Calculated properties

HSE06 hybrid DFT gives ClF2In3 [P4/nmm, tetragonal] a density-of-states mass of the holes in HSE06 of 3.55 mₑ, a complexity factor of the holes in HSE06 of 1.3, a hole mass in HSE06, in the lightest direction of 2.54 mₑ, a hole mass in HSE06, in the heaviest direction of 4.20 mₑ, a least vertical distance from the holes' band to the next, near its edge, in HSE06 of 0.74 eV and an assured complexity factor of the holes in HSE06 of 1.3.